Computed values

Within TASK, C₆H₁₀O₆ [C2] (2 GPa) (remark: doubtful) is found to have a direction-averaged hole mass m_h (harmonic mean) of 2.611 m0. PbBiPO₆ [P312] was studied in revTPSS, where its effective mass of electrons equals 0.33 m0. Zr₃Nb₂Se₁₀ [C2/m] was studied in r²SCAN+D3(BJ), where its average distance from the Nb site to its 6 nearest neighbors equals 2.625 Å. Sc₆In₂CN [P4/mmm] was studied in HSE06, where its calculated band gap equals 0.00 eV. Within PBE0, NbSBr₂ [C2] is found to have a calculated band gap of 2.43 eV. Ca₂Al₂Te₅ [P3̄m1] was studied in HSE06+D3, where its calculated band gap equals 1.07 eV. Within HSE06, MgPt₄PdSb [P4/mmm] ((001)-plane biaxial strain: +1.5%, cell clamped out of plane) is found to have an average DOS within approximately ±0.2 eV of the Fermi level of 0.264 states/eV per atom. Y2TiMoCSi2 [Cm] (Cm order with 33% unlike pairs) was studied in r²SCAN, where its density equals 5.157 g cm⁻³, its average nearest-neighbor distance ⟨d_NN⟩ equals 2.309 Å, its lattice parameter along the a axis equals 11.14 Å, its lattice constant b equals 11.58 Å, its lattice parameter c equals 7.154 Å and its ∠(a, c) of the conventional cell equals 125.3 degrees. Be2Zn2TeS3 [Cm] was studied in GLLB-SC (remark: doubtful), where its direction-averaged hole mass m_h (harmonic mean) equals 0.376 m0. Within r²SCAN+D3(BJ), ordered Cd₀.₇₅Hg₀.₂₅S [Pm3̄m] is found to have a calculated band gap of 0.00 eV. Within PET-OMAD-S (machine-learned potential), ScAuCd [P4/mmm] (remark: without LO-TO splitting) is found to have a highest Γ-point phonon frequency of 237 cm⁻¹. MgPtNiIn [F4̄3m] (+2% strain along [111], no Poisson relaxation) was studied in PBEsol, where its average DOS within approximately ±0.2 eV of the Fermi level equals 0.521 states/eV per atom, its mean magnitude of the group velocity on the Fermi surface equals 6.573 10⁵ m/s, its energy relative to the unstrained structure equals 3.960 meV/atom and its stress along the uniaxial loading direction (positive for tension) equals 4.315 GPa.